DFT results

monoclinic Rb₂Ge₃P₃ [C2/m, monoclinic] by HSE -> calculated minimum direct band gap 2.09 eV, bandgap calculated with spin–orbit coupling (SOC) 1.94 eV
orthorhombic TaWB₃ [Cmcm, orthorhombic] by r²SCAN -> reflectivity (450 nm) 59 %, reflectivity (550 nm) 68 %, reflectivity (633 nm) 69 %, reflectivity (650 nm) 69 %
orthorhombic Hf₂FeCo₂ [Immm, orthorhombic] by r²SCAN -> Fe-site μ_spin magnitude (incl. SOC) 2.73 Bohr magnetons, Co-site μ_spin magnitude (incl. SOC) 1.09 Bohr magnetons
monoclinic RbCuPdSe₅ [P2₁/m, monoclinic] by r²SCAN -> Bader partial charge averaged over Rb sites 0.82 e, Bader partial charge averaged over Cu sites 0.42 e, Bader partial charge averaged over Pd sites 0.14 e, Bader partial charge averaged over Se sites -0.28 e
monoclinic PdPuO₄ [P2₁/c, monoclinic] by r2SCAN+U -> mean atomic volume 13.4 Å³/atom
Bi2TeS2 [R3m] by r2SCAN+rVV10 -> hole eff. mass (ab plane) 0.61 mₑ, hole mass parallel to the c-axis 1.1 mₑ
tetragonal La₂Ir₂In [P4/mbm, tetragonal] by r²SCAN -> hyperbolic bandwidth 0.00 eV, average interband ε₂ between 800 and 2500 nm 46
anti-post-perovskite V₃PN by r²SCAN -> reflectivity (450 nm) 54 %, reflectivity (550 nm) 62 %, reflectivity (633 nm) 64 %, reflectivity (650 nm) 64 %
triclinic AgBr₇ [P1̄, triclinic] by r2SCAN+rVV10 -> mean atomic volume 30.7 Å³/atom
monoclinic Pd₈Cu₂Sb [C2/m, monoclinic] by r²SCAN -> Bader partial charge averaged over Pd sites -0.16 e, Bader partial charge averaged over Cu sites 0.27 e, Bader partial charge averaged over Sb sites 0.73 e
hexagonal Co₃InGe₂ [P6/mmm, hexagonal] by r²SCAN -> ε′(633 nm) 0.94, ε″(633 nm) 16
RbLaTiSe4 [P21/m] by r2SCAN+rVV10 -> m_e* along b 1.2 mₑ, m_e* at 3° from c 3.7 mₑ, m_e* (3° from a*) 13 mₑ
cubic Ba₂LaIrO₆ [Fm3̄m, cubic] by r²SCAN -> DOS(E_F) 0.33 per eV per atom
KLiRuCl6 [P-31c] by r2SCAN+rVV10 -> magnetic moment 0.22 μ_B/atom
C5H5ClN4 [Cmce] by r2SCAN+rVV10 -> electron effective mass m* 3.40 mₑ
rhombohedral Sr₄Pt₂Ag [R3̄m, rhombohedral] by r²SCAN -> ε′(633 nm) -1.0, ε″(633 nm) 16
tetragonal V₂Ni₉Sn [P4/mmm, tetragonal] by r²SCAN -> mean atomic volume 11.5 Å³/atom
Tb8CoGa3 [P63mc] by r²SCAN -> mean atomic volume 25.1 Å³/atom
V4WAl [Cmmm] by r²SCAN -> worst-axis resistivity scaling figure of merit ρ_0 × λ 19.3 ×10⁻¹⁶ Ω m²
orthorhombic DyFe₂SiC [Cmcm, orthorhombic] by r²SCAN (remark: metallic, and in good metals electrons carry most of the heat) -> K/G 1.71, longitudinal sound velocity v_L 5.77 km/s, transverse sound velocity 3.30 km/s, v_m 3.67 km/s, Debye temperature 459 K, κ_L,min 1.2 W/m·K
cubic Sm₂Sn₂O₇ [Fd3̄m, cubic] by HSE (remark: 4f levels left out) -> calculated minimum direct band gap 4.51 eV, bandgap calculated with spin–orbit coupling (SOC) 4.49 eV, calculated direct band gap with SOC 4.49 eV
triclinic C₄H₁₁B₁₀ClNO₃Re [P1, triclinic] by r2SCAN+rVV10 -> shortest B–Cl bond length 1.83 Å
monoclinic Li₃DyHo₂Te₆ [C2/m, monoclinic] by r2SCAN+rVV10 shifted to the HSE06 gap -> refractive index n (λ → ∞) 2.77, high-frequency dielectric constant 7.65, RI at 589 nm 3.14, long-wavelength Δn 0.135, birefringence at 589 nm 0.264, direct absorption onset at α = 1 μm⁻¹ 2.84 eV
tetragonal Ba₂ScMoO₆ [I4/mmm, tetragonal] by r2SCAN+U -> magnetic moment 0.00 μ_B/atom
hexagonal Ti₃Mn₃SiAs₂ [P6̄2m, hexagonal] by r²SCAN -> magnetic moment 0.85 μ_B/atom
rhombohedral Zn₃SnSb₃ [R3̄, rhombohedral] by r2SCAN+rVV10 -> Drude plasma energy ħΩ_p 3.22 eV, rms band velocity at the Fermi level 5.92 ×10⁵ m/s, ρ·λ 30.6 ×10⁻¹⁶ Ω m², lowest plasma frequency ω_p 2.38 eV, Drude plasma energy (maximum over directions) 3.57 eV, resistivity–mean free path product along the best axis 25.7 ×10⁻¹⁶ Ω m²
SrRhAlSi2 [I-4m2] by r²SCAN -> Drude plasma energy ħΩ_p 3.89 eV, rms band velocity at the Fermi level 6.30 ×10⁵ m/s, ρ·λ 21.3 ×10⁻¹⁶ Ω m², lowest plasma frequency ω_p 2.84 eV, Drude plasma energy (maximum over directions) 4.31 eV, resistivity–mean free path product along the best axis 17.5 ×10⁻¹⁶ Ω m²
monoclinic Ba₂Zn₂Si [C2/m, monoclinic] by r²SCAN -> calculated energy gap 0.00 eV
tetragonal Ba₂SmCu₃O₆ [P4/mmm, tetragonal] by r2SCAN shifted to the HSE06 gap -> refractive index perpendicular to the c axis at 589 nm 2.45, refractive index along the c axis at 589 nm 2.03
HfZr2Ni3PdAs4 [Pm] by r²SCAN -> occupation n_4d per Pd atom 9.2, centroid of the occupied Pd 4d PDOS (E_F = 0) -3.77 eV, occupation n_4s per As atom 1.5, centroid of the occupied As 4s PDOS (E_F = 0) -12.24 eV, occupation n_4p per As atom 3.8, centroid of the occupied As 4p PDOS (E_F = 0) -4.39 eV
monoclinic Ag₂TeSeS₂ [Cc, monoclinic] by r2SCAN + SOC -> magnitude of the valence-band spin splitting 29 meV, valence-band spin-splitting constant 0.48 eV Å, conduction-electron spin splitting 13 meV, spin-splitting coefficient α_CB 0.19 eV Å
orthorhombic SrZn(AsO₄)(OH) [P2₁2₁2₁, orthorhombic] by r²SCAN -> hole effective mass along the a axis 0.97 mₑ, hole mass parallel to the c-axis 6.4 mₑ, hole mass along the b-axis 9.2 mₑ